Co2CuTi2 (#127) | vdW-DF2 (remark: doubtful: it includes the strain energy of another functional's geometry) | formation energy -0.2 eV per atom